First-principles data

InAlSe2 [C2/c] / LDA (remark: doubtful: it includes the strain energy of another functional's geometry) / enthalpy of formation -0.62 eV atom⁻¹